Computed values

K2NaBi (P63/mmc), neutral Bi vacancy defect (Vac_Bi), 32-atom supercell, elemental reference states by mBEEF (remark: doubtful: it includes the strain energy of another functional's geometry) => ΔEf 2.9 eV
GeSi13C2 (Cm), neutral O interstitial (O_i), 32-atom supercell, elemental reference states by r²SCAN => ΔEf -3.2 eV
In3Ga3As2Sb4 (P3m1), neutral Ga vacancy (site 3 of 3), 36-atom cell, from the pure elements by LDA (remark: doubtful: it includes the strain energy of another functional's geometry) => ΔEf 2.4 eV
CdZn3S3Se (Pma2), neutral Se vacancy defect (Vac_Se), 32-atom supercell, elemental reference states by r²SCAN => ΔEf 3.3 eV
MnFePt2Ni4 (Pmm2), neutral Mn vacancy defect (Vac_Mn), 32-atom supercell, elemental reference states by PBEsol => ΔEf 1.8 eV
Ca2La4As3N2 (I4/mmm), neutral La antisite on the Ca site (La_Ca), 33-atom supercell, elemental reference states by PBEsol => ΔEf -0.4 eV
AuCu6Sn5 (P-6m2), neutral Cu vacancy defect (Vac_Cu) (site 2 of 3), 36-atom supercell, elemental reference states by PET-OMat-S (machine-learned potential) => ΔEf 0.5 eV
Sr2Au3Zn4Al (P-4m2), neutral interstitial Au (Au_i), 30-atom supercell, elemental reference states by HSE06 (remark: doubtful: it includes the strain energy of another functional's geometry) => ΔEf 0.8 eV
BaMo6Te8 (R-3), neutral Mo vacancy defect (Vac_Mo), 30-atom supercell, elemental reference states by r²SCAN => ΔEf 2.0 eV
MgScIrPt (P4mm), neutral Ir vacancy defect (Vac_Ir), 32-atom supercell, elemental reference states by PBEsol => ΔEf 1.5 eV
Sc2Te3 (Immm), neutral Sc vacancy, 45-atom cell, Te-rich by PBEsol => ΔEf 1.5 eV
MgLa2GeO6 (R-3), neutral La vacancy, 30-atom cell, from the pure elements by HSE06 (remark: doubtful: it includes the strain energy of another functional's geometry) => ΔEf 14.0 eV
YNb2Al4 (I4/mmm), neutral Y-on-Al antisite, 28-atom cell, from the pure elements by PBEsol => ΔEf 2.2 eV
AgBGeO4 (I-4), neutral Ge vacancy defect (Vac_Ge), 28-atom supercell, elemental reference states by PBEsol (remark: doubtful) => ΔEf 7.4 eV
YPdSn (P31m), neutral Sn vacancy defect (Vac_Sn), 27-atom supercell, elemental reference states by MACE-MPA-0 (machine-learned potential) => ΔEf 2.3 eV
In2PAs (Pca21), neutral P vacancy, 32-atom cell, from the pure elements by SevenNet-l3i5 (machine-learned potential) => ΔEf 1.3 eV
InAl5N5P (P3m1), neutral O interstitial (O_i), 48-atom supercell, elemental reference states by MACE-MPA-0 (machine-learned potential) => ΔEf -2.3 eV
InSb5Te9 (P3m1), neutral Te vacancy defect (Vac_Te) (site 5 of 9), 45-atom supercell, elemental reference states by r2SCAN+D3(BJ) => ΔEf 1.7 eV
Pd5AuAl6 (P2/m), neutral Au antisite on the Pd site (Au_Pd) (site 2 of 3), 24-atom supercell, elemental reference states by r²SCAN => ΔEf 1.2 eV
Pd9Cu2Bi (P4/mmm), neutral Bi antisite on the Cu site (Bi_Cu), 24-atom supercell, elemental reference states by rev-vdW-DF2 (remark: doubtful: it includes the strain energy of another functional's geometry) => ΔEf -0.4 eV
Nb3MoN4 (P-6m2), neutral N vacancy defect (Vac_N) (next to 3 Mo and 3 Nb), 32-atom supercell, elemental reference states by PET-MAD-S 1.6 (machine-learned potential) => ΔEf 0.2 eV
MnNiZn6 (P4/mmm), neutral Mn vacancy, 32-atom cell, from the pure elements by r2SCAN+rVV10 => ΔEf 0.8 eV
TaSe2, neutral Ta antisite on the Se site (Ta_Se) in a sheet, 36-atom simulation cell, Se-rich chemical potentials by r2SCAN+D3(BJ) (remark: doubtful: it includes the strain energy of another functional's geometry) => ΔEf 6.3 eV
Cu2InAlSSe3 (P1), neutral Cu antisite on the Al site (Cu_Al), 40-atom supercell, elemental reference states by PBEsol (remark: doubtful) => ΔEf 2.0 eV
Al7P5As2 (R3m), neutral As vacancy defect (Vac_As) (site 1 of 2), 56-atom supercell, elemental reference states by LDA (remark: doubtful: it includes the strain energy of another functional's geometry) => ΔEf 4.0 eV
NbFeIrAl (F-43m), neutral Ir vacancy, 32-atom cell, from the pure elements by SevenNet-l3i5 (machine-learned potential) => ΔEf 2.5 eV
Ca2InBiN (P4/mmm), neutral N vacancy defect (Vac_N), 30-atom supercell, elemental reference states by LDA (remark: doubtful: it includes the strain energy of another functional's geometry) => ΔEf 0.5 eV
CaPb4S5 (I4/m), neutral S vacancy defect (Vac_S) (next to 2 Ca and 4 Pb), 40-atom supercell, elemental reference states by PET-OMat-S (machine-learned potential) => ΔEf 2.8 eV
HfCuAl2 (P4/mmm), neutral Cu vacancy, 32-atom cell, from the pure elements by HSE06 (remark: doubtful: it includes the strain energy of another functional's geometry) => ΔEf 1.8 eV
WMo2VTe8 (P1), neutral Te-on-Mo antisite (site 2 of 2), 24-atom cell, from the pure elements by rVV10 (remark: doubtful: it relaxed to a cell whose proportions differ from the given one's by over 8%) => ΔEf 2.4 eV
La2Pt3AgGe4 (P-4m2), neutral Ge-on-Pt antisite (5-fold site), 30-atom cell, from the pure elements by r²SCAN => ΔEf 1.7 eV
Zr8CN7 (P4/mmm), neutral Zr vacancy (site 2 of 4), 32-atom cell, from the pure elements by SevenNet-0 (machine-learned potential) => ΔEf 3.9 eV